Simulation summary

Within DFT-LDA, La3Ru2Sn3 (space group C2/m) (remark: doubtful: it includes the strain energy of another functional's geometry) is found to have a ΔE_f of -0.60 eV per atom.